DFT results

triclinic CsMnTe2 (#2), neutral Vac_{Te} defect (3-fold site), 32-atom cell | r²SCAN | average outward movement of the atoms coordinating the defect site 0.327 Å | max. displacement of host atoms 0.635 Å